monoclinic radium azide (C2/m); r2SCAN meta-GGA; enthalpy of formation -0.18 eV per atom
orthorhombic Li₉Rh₇B₄ (Cmmm); r2SCAN meta-GGA; enthalpy of formation -0.34 eV per atom
CaCu5-type SrPt₅; r2SCAN meta-GGA; enthalpy of formation -0.60 eV per atom
tetragonal sodium perchlorate (I4₁/a); PBE0; enthalpy of formation -0.52 eV per atom [experiment: NaClO4 (Cmcm): formation enthalpy = -384.2 kJ/mol, or -0.6637 eV/atom (298 K)]
rhombohedral S₂O₂Cl₅ (R3); r²SCAN+D4; enthalpy of formation -0.53 eV per atom
monoclinic KBi (P2₁/c); r2SCAN meta-GGA; enthalpy of formation -0.49 eV per atom
rhombohedral MnVF₆ (R-3); DFT (PBE); enthalpy of formation -2.68 eV per atom
TaNiOs2 (Pnma); r2SCAN meta-GGA; enthalpy of formation -0.21 eV per atom
tetragonal lithium aluminum disulfide (I4₁/amd); r2SCAN meta-GGA; enthalpy of formation -1.33 eV per atom
orthorhombic Cs₃TaSe₄ (Pnma); HSE06 hybrid DFT; enthalpy of formation -1.33 eV per atom
monoclinic MgBe₅N₄ (P2₁/m); DFT (PBE); enthalpy of formation -0.97 eV per atom
monoclinic BaFeF₆ (C2/m); r²SCAN+U; enthalpy of formation -2.99 eV per atom
Lu2Co3Al (R-3m); r2SCAN meta-GGA; enthalpy of formation -0.30 eV per atom
orthorhombic Nb₄O₅ (Cmmm), without spin polarization; r2SCAN meta-GGA; enthalpy of formation -2.39 eV per atom
Mo7B2C3 (C2/m); r2SCAN meta-GGA; enthalpy of formation -0.21 eV per atom
orthorhombic Fe(OH)₂F (C222₁); r2SCAN meta-GGA; enthalpy of formation -1.50 eV per atom
La4O4SeS (P2/m); DFT (PBE); enthalpy of formation -3.12 eV per atom
cubic Zr₂Ir (Fd-3m); r2SCAN meta-GGA; enthalpy of formation -0.69 eV per atom
NaMn3ZnAs3 (R-3m); r2SCAN meta-GGA; enthalpy of formation -0.36 eV per atom
tetragonal Na₃(BF₄)I₂ (P-42₁m); DFT (PBE); enthalpy of formation -2.26 eV per atom
rhombohedral LuAP (R-3c); DFT (PBE); enthalpy of formation -3.20 eV per atom
tetragonal RbAlSe₂ (I-4m2); r²SCAN+rVV10; enthalpy of formation -1.28 eV per atom
monoclinic Rb₂TiTeS₂ (C2/m); HSEsol; enthalpy of formation -1.34 eV per atom
NP-LaPdSn; DFT (PBE); enthalpy of formation -0.91 eV per atom